First-principles data

amorphous Ga2O3, Ga atom (bonded to 4 O; 3.74 Å from the defect) at an O vacancy (charge 0; the missing O was bonded to 3 Ga; nearest metals Ga at 1.5 Å, Ga at 1.7 Å, Ga at 2.2 Å, Ga at 3.3 Å and Ga at 3.5 Å) / LAK on r2SCAN geometries (remark: such values missed their lab check; a learned potential made the glass) / ⁷¹Ga quadrupole coupling constant (C_Q) 24.0 MHz